Simulation summary

r2SCAN on HSE06 geometries predicts that interstitial Rh in monoclinic HfO2 [P21/c] (charge +2, spin 1/2, about Ci symmetry, nucleus: O with 4 Hf at 2.18 to 2.28 Å, 2.61 Å from the atom with the most spin, mean of 2 alike) has a net spin on the atom (in its Voronoi cell) of 0.082 electrons.